Relaxed structures from a DFT study of interstitial Ru at the 90° Shockley partial in Si (Fd-3m)

They can include metastable forms and reference structures, such as a clean host or a free molecule. Learned potentials proposed many of the starting structures, and made any amorphous part.

The defect in the dipole's cell (RuSi576, charge +1), relaxed in r2SCAN:
577
Lattice="18.8433 -18.9121 -0.0004 21.0148 18.9121 -0.0003 0 0 15.3992" pbc="T T T"
Si 16.457 -12.984 0.042
Si 23.082 -12.992 0.045
Si 18.672 -12.201 0.038
Si 25.257 -12.16 0.039
Si 11.928 -9.849 0.027
Si 7.475 -6.656 0.049
Si 9.705 -5.789 0.045
Si 31.787 -2.833 0.023
Si 30.735 3.365 0.036
Si 30.718 5.787 0.03
Si 32.949 6.664 0.039
Si 26.255 9.059 0.004
Si 28.495 9.857 0.03
Si 15.169 12.171 0.027
Si 21.755 12.212 0.034
Si 17.343 13.005 0.032
Si 23.971 12.998 0.045
Si 21.009 -16.151 0.097
Si 16.561 -15.345 0.08
Si 9.695 -3.373 0.066
Si 5.069 -2.749 0.104
Si 35.363 2.766 0.088
Si 8.648 2.895 0.129
Si 4.344 3.567 0.1
Si 17.239 15.36 0.078
Si 23.872 15.359 0.086
Si 19.419 16.165 0.088
Si 31.587 -0.505 0.218
Si 37.959 -0.387 0.176
Si 2.488 0.404 0.184
Si 35.705 0.41 0.218
Si 4.743 -0.393 0.256
Si 9.092 0.618 0.531
Si 11.36 0.627 1.426
Si 28.621 -0.588 1.732
Si 15.739 -0.397 1.696
Si 26.375 -3.628 1.82
Si 13.146 -3.474 1.825
Si 19.889 -3.542 1.837
Si 28.567 -2.93 1.843
Si 15.444 -2.743 1.823
Si 22.122 -2.737 1.834
Si 22.375 -0.385 1.792
Si 17.998 0.394 1.765
Si 24.621 0.41 1.751
Si 18.284 2.743 1.822
Si 24.963 2.752 1.841
Si 11.777 2.909 1.785
Si 20.519 3.55 1.838
Si 27.264 3.489 1.841
Si 13.992 3.593 1.805
Si 14.055 5.932 1.846
Si 21.937 -9.852 1.921
Si 15.291 -9.836 1.926
Si 28.517 -9.8 1.871
Si 17.522 -9.055 1.917
Si 24.131 -9.052 1.913
Si 30.746 -6.811 1.894
Si 17.553 -6.691 1.878
Si 24.139 -6.713 1.876
Si 26.34 -5.955 1.859
Si 32.905 -5.958 1.944
Si 13.082 -5.855 1.879
Si 19.784 -5.902 1.873
Si 20.632 5.91 1.872
Si 27.334 5.867 1.894
Si 29.597 6.623 1.95
Si 16.26 6.702 1.866
Si 22.864 6.701 1.884
Si 9.686 6.796 1.863
Si 16.282 9.048 1.903
Si 22.9 9.065 1.918
Si 11.906 9.788 1.874
Si 25.131 9.849 1.932
Si 18.479 9.855 1.914
Si 17.696 -16.141 2.013
Si 19.894 -15.351 2.013
Si 13.089 -13.011 1.971
Si 19.783 -12.995 1.969
Si 15.317 -12.207 1.96
Si 21.981 -12.205 1.964
Si 10.813 -9.026 1.954
Si 10.825 -6.622 1.958
Si 6.32 -5.887 1.979
Si 32.801 -3.618 1.985
Si 6.247 -3.515 2.016
Si 34.951 -2.753 1.996
Si 8.468 -2.65 2.027
Si 31.947 2.685 2.007
Si 5.44 2.767 2.035
Si 34.178 3.531 2
Si 7.57 3.659 2.042
Si 7.507 5.99 1.971
Si 29.61 9.03 1.953
Si 18.441 12.211 1.952
Si 25.108 12.219 1.965
Si 20.641 13.003 1.963
Si 20.534 15.361 2.004
Si 22.734 16.152 2.017
Si 1.419 -0.399 2.102
Si 34.57 -0.407 2.139
Si 39.028 0.412 2.093
Si 5.811 0.42 2.203
Si 32.254 0.337 2.279
Si 8.089 -0.313 2.39
Si 12.373 -0.306 3.42
Si 14.666 0.403 3.597
Si 25.399 -2.755 3.748
Si 12.023 -2.648 3.741
Si 19.064 -0.399 3.704
Si 25.657 -0.401 3.673
Si 21.312 0.411 3.72
Si 27.91 0.379 3.684
Si 14.998 2.747 3.723
Si 17.22 3.536 3.749
Si 10.774 3.757 3.735
Si 18.633 -9.843 3.848
Si 25.222 -9.828 3.843
Si 20.847 -9.052 3.841
Si 27.42 -9.054 3.8
Si 14.166 -9.048 3.847
Si 14.194 -6.667 3.809
Si 20.874 -6.693 3.804
Si 27.415 -6.735 3.786
Si 29.635 -6.058 3.79
Si 16.447 -5.903 3.799
Si 23.086 -5.893 3.798
Si 29.64 -3.754 3.756
Si 16.545 -3.539 3.756
Si 23.18 -3.536 3.766
Si 18.805 -2.752 3.759
Si 28.373 2.707 3.786
Si 21.603 2.761 3.763
Si 23.865 3.552 3.77
Si 17.326 5.893 3.786
Si 23.97 5.914 3.807
Si 10.78 6.061 3.777
Si 13.001 6.732 3.777
Si 19.54 6.698 3.8
Si 26.224 6.681 3.822
Si 13.005 9.051 3.8
Si 19.573 9.058 3.834
Si 15.196 9.843 3.825
Si 21.788 9.85 3.847
Si 21.01 -16.152 3.945
Si 16.552 -15.349 3.927
Si 16.452 -12.988 3.891
Si 23.082 -12.993 3.895
Si 18.668 -12.204 3.887
Si 25.256 -12.161 3.89
Si 11.927 -9.847 3.879
Si 7.476 -6.657 3.897
Si 9.705 -5.789 3.894
Si 9.696 -3.373 3.916
Si 31.757 -2.87 3.945
Si 35.352 2.759 3.934
Si 30.722 3.391 3.911
Si 4.344 3.566 3.949
Si 30.714 5.804 3.892
Si 32.947 6.667 3.893
Si 26.255 9.06 3.854
Si 28.495 9.856 3.879
Si 15.161 12.182 3.864
Si 21.757 12.211 3.882
Si 17.338 13.008 3.877
Si 23.972 12.997 3.894
Si 17.222 15.362 3.914
Si 23.874 15.358 3.933
Si 19.407 16.163 3.927
Si 5.071 -2.75 3.952
Si 37.93 -0.393 4.005
Si 2.493 0.403 4.03
Si 35.66 0.398 4.046
Si 8.649 2.895 3.979
Si 4.747 -0.394 4.104
Si 31.277 -0.597 4.31
Si 9.094 0.618 4.38
Si 11.36 0.627 5.274
Si 29.061 -0.628 5.39
Si 15.738 -0.397 5.55
Si 22.381 -0.385 5.646
Si 17.997 0.395 5.622
Si 24.63 0.41 5.621
Si 11.776 2.909 5.635
Si 28.52 -9.8 5.721
Si 30.735 -6.791 5.72
Si 17.553 -6.691 5.729
Si 24.157 -6.696 5.727
Si 13.082 -5.854 5.729
Si 19.785 -5.902 5.725
Si 26.363 -5.929 5.708
Si 26.419 -3.591 5.677
Si 13.145 -3.474 5.675
Si 19.889 -3.542 5.691
Si 28.636 -2.915 5.662
Si 15.443 -2.742 5.674
Si 22.123 -2.737 5.69
Si 18.284 2.744 5.673
Si 24.962 2.756 5.695
Si 27.26 3.509 5.719
Si 13.991 3.592 5.656
Si 20.52 3.55 5.69
Si 14.056 5.929 5.697
Si 20.632 5.91 5.723
Si 16.26 6.703 5.711
Si 22.864 6.7 5.736
Si 9.687 6.796 5.714
Si 16.282 9.048 5.744
Si 11.904 9.805 5.72
Si 13.09 -13.014 5.822
Si 19.785 -12.993 5.817
Si 15.317 -12.208 5.81
Si 21.984 -12.2 5.813
Si 15.291 -9.837 5.776
Si 21.943 -9.845 5.77
Si 17.522 -9.055 5.768
Si 10.813 -9.023 5.805
Si 24.14 -9.04 5.763
Si 10.825 -6.619 5.808
Si 32.913 -5.975 5.797
Si 6.321 -5.888 5.827
Si 27.332 5.883 5.753
Si 7.508 5.991 5.821
Si 29.595 6.636 5.809
Si 29.609 9.038 5.807
Si 22.9 9.064 5.769
Si 25.131 9.848 5.783
Si 18.479 9.855 5.76
Si 18.442 12.211 5.795
Si 25.109 12.219 5.814
Si 20.641 13.003 5.808
Si 20.533 15.36 5.843
Si 17.695 -16.141 5.857
Si 19.895 -15.349 5.86
Si 32.85 -3.641 5.852
Si 6.248 -3.516 5.864
Si 34.984 -2.756 5.857
Si 8.468 -2.65 5.876
Si 1.414 -0.4 5.939
Si 39.02 0.41 5.919
Si 31.957 2.663 5.86
Si 5.442 2.767 5.884
Si 34.181 3.526 5.85
Si 7.571 3.66 5.891
Si 22.733 16.151 5.859
Si 34.614 -0.409 6.006
Si 5.817 0.421 6.05
Si 8.092 -0.313 6.238
Si 32.326 0.318 6.167
Si 12.368 -0.306 7.271
Si 28.062 0.312 7.379
Si 14.66 0.404 7.447
Si 25.759 -0.396 7.495
Si 27.422 -9.05 7.648
Si 27.423 -6.73 7.635
Si 29.644 -6.055 7.636
Si 16.447 -5.901 7.648
Si 23.096 -5.885 7.647
Si 29.648 -3.751 7.606
Si 16.544 -3.538 7.606
Si 23.2 -3.527 7.614
Si 18.802 -2.75 7.609
Si 25.425 -2.739 7.598
Si 12.021 -2.647 7.591
Si 19.074 -0.398 7.557
Si 21.329 0.41 7.578
Si 14.996 2.746 7.574
Si 28.403 2.663 7.619
Si 21.606 2.762 7.616
Si 17.217 3.539 7.598
Si 23.868 3.55 7.627
Si 10.774 3.756 7.586
Si 17.324 5.897 7.634
Si 10.78 6.061 7.627
Si 13 6.736 7.624
Si 19.539 6.7 7.649
Si 13.004 9.055 7.644
Si 16.458 -12.984 7.739
Si 23.084 -12.991 7.744
Si 18.674 -12.199 7.736
Si 25.257 -12.158 7.739
Si 11.929 -9.845 7.728
Si 18.638 -9.838 7.697
Si 25.225 -9.824 7.692
Si 14.167 -9.046 7.697
Si 20.852 -9.047 7.69
Si 7.474 -6.653 7.749
Si 14.194 -6.666 7.658
Si 20.882 -6.687 7.653
Si 9.704 -5.787 7.745
Si 30.721 5.803 7.741
Si 23.97 5.914 7.66
Si 26.223 6.685 7.681
Si 32.951 6.669 7.742
Si 19.573 9.059 7.682
Si 26.254 9.064 7.708
Si 15.203 9.829 7.673
Si 21.788 9.851 7.696
Si 28.494 9.861 7.732
Si 15.175 12.161 7.708
Si 21.757 12.212 7.729
Si 17.348 12.999 7.725
Si 23.972 12.998 7.742
Si 21.011 -16.151 7.791
Si 16.563 -15.344 7.776
Si 9.694 -3.372 7.766
Si 31.779 -2.887 7.796
Si 5.07 -2.75 7.8
Si 35.366 2.763 7.783
Si 8.648 2.895 7.829
Si 30.735 3.388 7.755
Si 4.345 3.568 7.797
Si 17.253 15.353 7.766
Si 23.872 15.358 7.779
Si 19.43 16.161 7.777
Si 4.748 -0.394 7.946
Si 37.967 -0.391 7.851
Si 2.497 0.404 7.866
Si 35.717 0.408 7.89
Si 31.34 -0.607 8.177
Si 9.09 0.617 8.232
Si 11.357 0.627 9.126
Si 29.102 -0.603 9.233
Si 15.734 -0.397 9.396
Si 26.443 -3.577 9.529
Si 13.143 -3.473 9.525
Si 19.893 -3.537 9.535
Si 28.664 -2.891 9.513
Si 15.441 -2.742 9.523
Si 22.128 -2.732 9.53
Si 22.432 -0.384 9.489
Si 17.991 0.397 9.466
Si 24.71 0.4 9.457
Si 18.282 2.746 9.522
Si 24.981 2.75 9.544
Si 11.776 2.908 9.485
Si 13.99 3.594 9.505
Si 20.517 3.553 9.54
Si 14.054 5.932 9.545
Si 15.295 -9.832 9.625
Si 21.948 -9.84 9.62
Si 28.521 -9.798 9.57
Si 17.526 -9.051 9.617
Si 24.145 -9.033 9.612
Si 30.743 -6.793 9.565
Si 17.557 -6.688 9.578
Si 24.166 -6.688 9.576
Si 32.93 -6 9.638
Si 13.081 -5.853 9.578
Si 19.789 -5.898 9.573
Si 26.372 -5.917 9.555
Si 27.283 3.48 9.557
Si 20.63 5.913 9.573
Si 27.343 5.863 9.596
Si 16.26 6.701 9.563
Si 22.862 6.702 9.586
Si 9.687 6.798 9.563
Si 16.285 9.044 9.596
Si 22.898 9.067 9.619
Si 11.907 9.804 9.567
Si 18.481 9.851 9.611
Si 25.129 9.852 9.634
Si 18.447 12.206 9.645
Si 17.706 -16.137 9.706
Si 19.902 -15.345 9.709
Si 13.099 -13.007 9.67
Si 19.79 -12.988 9.666
Si 15.324 -12.202 9.659
Si 21.988 -12.195 9.662
Si 10.814 -9.022 9.654
Si 10.825 -6.619 9.658
Si 6.318 -5.886 9.679
Si 32.89 -3.674 9.681
Si 6.244 -3.514 9.715
Si 35.011 -2.762 9.698
Si 8.465 -2.65 9.727
Si 31.977 2.669 9.702
Si 5.439 2.767 9.734
Si 34.196 3.535 9.697
Si 7.569 3.659 9.741
Si 7.508 5.991 9.67
Si 29.599 6.635 9.655
Si 29.61 9.038 9.656
Si 25.106 12.222 9.666
Si 20.646 13.001 9.659
Si 20.542 15.357 9.697
Si 22.74 16.151 9.711
Si 1.439 -0.398 9.783
Si 34.681 -0.407 9.834
Si 39.061 0.418 9.759
Si 5.806 0.42 9.902
Si 32.421 0.334 9.979
Si 8.085 -0.313 10.09
Si 12.369 -0.306 11.121
Si 28.115 0.311 11.29
Si 14.661 0.404 11.296
Si 29.703 -3.736 11.44
Si 25.411 -2.732 11.436
Si 12.021 -2.648 11.442
Si 19.073 -0.398 11.392
Si 25.791 -0.394 11.376
Si 21.327 0.41 11.402
Si 14.996 2.747 11.423
Si 17.217 3.54 11.449
Si 10.773 3.756 11.435
Si 18.64 -9.835 11.546
Si 25.228 -9.821 11.541
Si 14.17 -9.044 11.546
Si 20.854 -9.045 11.539
Si 27.425 -9.043 11.497
Si 14.195 -6.664 11.507
Si 20.883 -6.685 11.502
Si 27.429 -6.72 11.482
Si 29.652 -6.044 11.478
Si 16.448 -5.9 11.497
Si 23.097 -5.883 11.495
Si 16.546 -3.538 11.453
Si 23.192 -3.524 11.457
Si 18.805 -2.75 11.455
Si 28.416 2.668 11.482
Si 21.608 2.761 11.46
Si 23.872 3.547 11.47
Si 17.324 5.897 11.487
Si 23.972 5.911 11.506
Si 10.78 6.06 11.476
Si 13 6.736 11.475
Si 19.538 6.7 11.501
Si 26.226 6.677 11.52
Si 13.005 9.056 11.493
Si 19.572 9.06 11.535
Si 15.205 9.826 11.526
Si 21.787 9.852 11.548
Si 21.01 -16.15 11.645
Si 16.573 -15.338 11.625
Si 16.464 -12.978 11.589
Si 23.084 -12.99 11.594
Si 18.678 -12.195 11.585
Si 25.258 -12.156 11.588
Si 11.932 -9.843 11.577
Si 7.474 -6.655 11.599
Si 9.704 -5.788 11.595
Si 9.693 -3.373 11.616
Si 31.845 -2.904 11.614
Si 35.381 2.769 11.629
Si 30.747 3.395 11.595
Si 4.345 3.568 11.649
Si 30.727 5.806 11.586
Si 32.957 6.673 11.591
Si 26.255 9.059 11.553
Si 28.494 9.859 11.58
Si 15.18 12.158 11.562
Si 21.755 12.213 11.583
Si 17.353 12.996 11.575
Si 23.97 13 11.595
Si 17.256 15.348 11.619
Si 23.871 15.36 11.635
Si 19.434 16.16 11.628
Si 5.069 -2.749 11.654
Si 38.016 -0.388 11.684
Si 2.487 0.404 11.73
Si 35.793 0.421 11.705
Si 8.647 2.895 11.679
Si 4.742 -0.393 11.804
Si 31.488 -0.612 11.934
Si 9.089 0.617 12.081
Si 29.332 -0.681 13.009
Si 11.357 0.627 12.976
Si 15.74 -0.397 13.244
Si 28.612 -2.949 13.314
Si 22.392 -0.383 13.324
Si 18 0.395 13.311
Si 24.649 0.402 13.285
Si 11.775 2.908 13.335
Si 28.521 -9.799 13.417
Si 30.748 -6.791 13.406
Si 17.556 -6.687 13.427
Si 24.157 -6.697 13.425
Si 13.082 -5.854 13.428
Si 19.787 -5.899 13.421
Si 26.361 -5.923 13.401
Si 26.398 -3.586 13.364
Si 13.145 -3.474 13.374
Si 19.891 -3.539 13.384
Si 15.444 -2.742 13.372
Si 22.123 -2.734 13.378
Si 18.284 2.745 13.37
Si 24.973 2.747 13.391
Si 20.52 3.55 13.386
Si 27.275 3.485 13.404
Si 13.99 3.593 13.355
Si 14.055 5.932 13.395
Si 20.632 5.91 13.422
Si 27.337 5.865 13.442
Si 16.26 6.703 13.417
Si 22.864 6.701 13.433
Si 9.687 6.797 13.412
Si 11.907 9.804 13.417
Si 13.108 -12.996 13.519
Si 19.786 -12.991 13.518
Si 15.331 -12.195 13.509
Si 21.985 -12.199 13.513
Si 15.298 -9.828 13.475
Si 21.944 -9.844 13.47
Si 10.814 -9.024 13.504
Si 17.528 -9.049 13.466
Si 24.14 -9.04 13.461
Si 10.825 -6.62 13.507
Si 32.934 -5.997 13.492
Si 6.319 -5.887 13.529
Si 32.874 -3.673 13.538
Si 35.005 -2.763 13.548
Si 32.001 2.69 13.529
Si 34.21 3.552 13.545
Si 7.508 5.991 13.52
Si 29.597 6.63 13.501
Si 16.283 9.048 13.453
Si 29.61 9.034 13.504
Si 22.899 9.065 13.468
Si 25.131 9.848 13.482
Si 18.479 9.854 13.464
Si 18.443 12.21 13.502
Si 25.107 12.219 13.515
Si 20.641 13.005 13.513
Si 17.698 -16.139 13.561
Si 19.897 -15.348 13.562
Si 6.245 -3.515 13.566
Si 8.466 -2.65 13.577
Si 34.785 -0.398 13.64
Si 39.028 0.413 13.638
Si 5.44 2.767 13.585
Si 7.569 3.659 13.591
Si 20.535 15.362 13.555
Si 22.735 16.153 13.567
Si 1.418 -0.397 13.651
Si 32.587 0.385 13.709
Si 5.808 0.421 13.754
Si 8.087 -0.313 13.94
Si 12.372 -0.306 14.969
Si 27.908 0.327 15.139
Si 14.665 0.404 15.145
Ru 29.551 -1.496 15.213
Si 19.072 -0.399 15.245
Si 25.67 -0.398 15.212
Si 27.422 -9.053 15.345
Si 27.409 -6.731 15.332
Si 16.447 -5.902 15.347
Si 23.087 -5.892 15.344
Si 29.611 -3.838 15.297
Si 16.546 -3.539 15.304
Si 23.183 -3.535 15.308
Si 18.805 -2.751 15.306
Si 25.398 -2.746 15.292
Si 12.023 -2.648 15.291
Si 21.323 0.409 15.257
Si 28.392 2.646 15.32
Si 14.997 2.747 15.272
Si 21.605 2.76 15.31
Si 17.219 3.538 15.298
Si 23.866 3.549 15.316
Si 10.774 3.757 15.285
Si 17.325 5.895 15.337
Si 10.78 6.062 15.326
Si 13 6.736 15.324
Si 19.539 6.699 15.35
Si 13.004 9.056 15.344
Si 18.635 -9.84 15.397
Si 25.222 -9.826 15.391
Si 20.849 -9.05 15.389
Si 14.167 -9.048 15.396
Si 14.194 -6.667 15.357
Si 20.874 -6.691 15.351
Si 29.654 -6.121 15.351
Si 23.971 5.912 15.355
Si 26.225 6.679 15.37
Si 19.572 9.059 15.385
Si 15.2 9.836 15.383
Si 21.787 9.851 15.397
